Computed values

formula; case; theory; remark; result
OH-terminated α-cristobalite SiO₂(101) with 4.9 single Si-OH groups per nm²; band of the symmetric C-H stretch of CH3 bonded to Si (2 modes per cell) at the reacting site after the step O-H* + SiMe3(NEt2) → O-SiMe2(NEt2)* + CH4, A_cell = 1.6 nm²; rev-vdW-DF2; the product may have lower forms; d_avg of the bonds involved in the stretching mode 1.103 Å
Si(110) surface with all other sites capped by H; band of the Ge-B stretch of BH2 bonded to Ge (one mode per cell) at the reacting site after the step BH3(g) → BH2* + H* (at two bonded surface atoms (bare Ge and bare Ge)), A_cell = 1.3 nm²; r2SCAN+rVV10; the product may have lower forms; "d_avg of the bonds involved in the stretching mode 2.000 Å; longitudinal interatomic force constant (Cartesian IFC) of the bond 12.3 eV/Å²"
bare monoclinic HfO2(-111); "band of the Si-Cl stretch of Cl bonded to Hf and Si (mixed with the symmetric Si-Cl stretch of Cl bonded to Si; skeletal bend at Si bonded to three Cl and O; one mode per cell) at the reacting site after the step SiCl4 → SiCl3* + Cl*, 1.3 nm² cell"; rev-vdW-DF2; the product may have lower forms; d_avg of the bonds involved in the stretching mode 2.099 Å
(0001)-oriented β-Si₃N₄ with 6.0 NH₂ and 6.0 NH surface species per nm²; band of the symmetric N-H stretch of weakly hydrogen-bonded NH2 bonded to Si (one mode per cell) at the reacting site after the step Ru(chd)(CO)3 → Ru(chd)(CO)2* + CO (chd = 1,3-cyclohexadiene), A_cell = 1.5 nm²; DFT-PBEsol; the product may have lower forms; d_avg of the bonds involved in the stretching mode 1.022 Å